Simulation summary

compound; symmetry; case; theory; remark; result
monoclinic Cl2Ni3P2; C2/m, No. 12; (010) slab, 7.9 Å film; optB88-vdW; doubtful: it includes the strain energy of another functional's geometry; surface energy per unit area 0.7 J m⁻²
SnPtSe4; Imma; (110) surface, 8.2 Å film; DFT-PBE; -; ionisation energy 5.5 eV
1T-Se2Ti; P-3m1, No. 164; atomically thin sheet, 2 layers; rev-vdW-DF2; -; WF 5.6 eV
Br3Ti; -; atomically thin sheet; revPBE; -; WF 4.6 eV
InNZr2 MAX phase; -; Zn-for-In substitution, 1 in 8; DFT-PBEsol; -; "a 3.266 angstrom; c lattice constant 14.68 angstrom; average nearest-neighbor distance at the 12-coordinate dopant site 3.158 angstrom; relative change in volume per atom -0.665 %"
tetragonal MnPV; P4/nmm, No. 129; (100) slab, 8.7 Å film; DFT-PBE; doubtful; "mean nearest-neighbour distance 2.342 angstrom; vertical distance between the film's topmost and bottommost nuclei 7.381 angstrom; shortest nearest-neighbor distance 2.285 angstrom"
trigonal Ni2Pt; P-3m1, No. 164; (10-11) slab, 10.7 Å film; DFT-PBE; -; net spin moment 0.6 μB/atom
cubic CaO3Sn; -; Sc-for-Ca substitution, 1 in 8; rev-vdW-DF2; doubtful: it includes the strain energy of another functional's geometry; energy of substitution 2.5 eV